Calculated properties

## BiAgSeS (P2/m, no. 10)
DFT-HSE06 results
remark: doubtful: it includes the strain energy of another functional's geometry
alloy formation enthalpy from the R-3m parent compounds AgBiSe2 and AgBiS2: 6.971 meV per atom